DFT results

At the DD-PBE0 on HSE06 geometries level, a substitutional Au atom (Au_C) in diamond (carbon) (charge -2, spin 1/2, about Cs symmetry, nucleus: C with 3 C at 1.48 to 1.49 Å and 1 Au at 1.92 Å, with the most spin) shows a ¹³C Fermi contact term a of 51.4 MHz, an axial component b of the carbon-13 hyperfine tensor (A∥ = a + 2b) of 38.7 MHz and an atomic spin population (Voronoi partitioning) of 0.306 electrons.

At the DD-PBE0 on HSE06 geometries level, a Mg–P defect pair (Mg_Si–P_C) in 4H-silicon carbide (P6₃mc, hexagonal) (4H polytype, charge 0, spin 1/2, on the quasi-cubic site of C and the quasi-cubic site of Si, about Cs symmetry, nucleus: C with 3 Si at 1.81 to 1.82 Å and 1 Mg at 2.03 Å, 3.56 Å from the atom with the most spin, mean of 2 alike) shows a ¹³C Fermi contact term a of 2.66 MHz, an axial component b of the carbon-13 hyperfine tensor (A∥ = a + 2b) of 4.14 MHz and an atomic spin population (Voronoi partitioning) of 0.039 electrons.